Zn2Mn3CrO8 (space group C2/m)
functional: r²SCAN+rVV10
maximum local magnetic moment: 3.25 μ_B
net magnetization: 0.56 T
absolute DOS spin polarization at EF: 99 %
energy by which FM order is favored over the best competing order: -38 meV per magnetic atom

GdIrPt (space group Imma)
functional: r2SCAN
maximum local magnetic moment: 7.12 μ_B
net magnetization: 1.51 T
absolute DOS spin polarization at EF: 5 %
energy by which FM order is favored over the best competing order: 13 meV per magnetic atom